Computed values

HSE06 predicts that intermetallic Co2PtPd (P4/mmm) (uniaxial strain ε = -0.5% along [001]) has a calculated band-gap energy of 0.00 eV.